[PBEsol on HSE06 geometries] BN (F-43m), C on B's site next to a vacancy of N, charge +1, spin 1/2, about C3v symmetry, nucleus: N with 4 B at 1.52 to 1.57 Å, 4.09 Å from the atom with the most spin, mean of 3 alike: ¹⁴N Fermi contact hyperfine constant = 3.03 MHz, ¹⁴N anisotropic hyperfine constant b (A∥ = a + 2b) = 0.96 MHz, CQ(¹⁴N) = 0.27 MHz, spin-up minus spin-down electron count in the atom's Voronoi cell = 0.016 electrons
[r²SCAN on HSE06 geometries] wurtzite GaN (P63mc), substitutional In on the Ga site complexed with substitutional Mn on the Ga site, charge +2, spin 1, about C1 symmetry, nucleus: N with 1 Mn at 1.82 Å and 3 Ga at 2.04 Å, 1.82 Å from the atom with the most spin, mean of 2 alike (remark: in a test radical the isotropic part was over 25% off the all-electron value): ¹⁴N Fermi contact hyperfine constant = -1.21 MHz, ¹⁴N anisotropic hyperfine constant b (A∥ = a + 2b) = -1.64 MHz
[PBEsol on HSE06 geometries] wurtzite AlN (P63mc), Pt on Al's site, charge -2, spin 1/2, about C1 symmetry, nucleus: N with 3 Al at 1.81 to 1.85 Å and 1 Pt at 2.17 Å, 2.17 Å from the atom with the most spin: ¹⁴N Fermi contact hyperfine constant = 9.80 MHz, ¹⁴N anisotropic hyperfine constant b (A∥ = a + 2b) = 5.56 MHz, CQ(¹⁴N) = 2.17 MHz, spin-up minus spin-down electron count in the atom's Voronoi cell = 0.112 electrons
[DD-PBE0 on HSE06 geometries] β-Si3N4, substitutional Hf on the Si site complexed with substitutional Mg on the Si site, charge -1, spin 1/2, about Cs symmetry, nucleus: N with 3 Si at 1.75 to 1.77 Å, 2.86 Å from the atom with the most spin, mean of 2 alike: ¹⁴N Fermi contact hyperfine constant = 6.74 MHz, ¹⁴N anisotropic hyperfine constant b (A∥ = a + 2b) = 4.50 MHz, CQ(¹⁴N) = -1.44 MHz, spin-up minus spin-down electron count in the atom's Voronoi cell = 0.078 electrons
[HSE] α-quartz SiO2 (P3221), N on O's site next to interstitial Na, charge -1, spin 1/2, about C1 symmetry, nucleus: N with 2 Si at 1.62 to 1.63 Å and 1 Na at 2.28 Å, part of the defect, 4.49 Å from the atom with the most spin (remark: this charge is never the stable one): ¹⁴N Fermi contact hyperfine constant = 0.88 MHz, ¹⁴N anisotropic hyperfine constant b (A∥ = a + 2b) = 0.23 MHz, CQ(¹⁴N) = 1.29 MHz, asymmetry parameter η = 0.15, spin-up minus spin-down electron count in the atom's Voronoi cell = 0.003 electrons, p-orbital spin population in the atom's PAW sphere = 0.002 electrons
[r²SCAN on HSE06 geometries] sinoite (Si2N2O), substitutional Mn on the Si site, charge +1, spin 1, about C1 symmetry, nucleus: N with 1 Mn at 1.76 Å and 2 Si at 1.76 Å, 1.76 Å from the atom with the most spin, the higher in isotropic coupling's size of 2 such (remark: in a test radical the isotropic part was over 25% off the all-electron value): ¹⁴N Fermi contact hyperfine constant = -1.26 MHz, ¹⁴N anisotropic hyperfine constant b (A∥ = a + 2b) = -1.68 MHz